DFT results

AsClI2Sb2 in Pmc21, #26 by PBE+rVV10L → computed bandgap 0.38 eV
O5SeSn in Pnma, #62 by HSE → computed bandgap 1.16 eV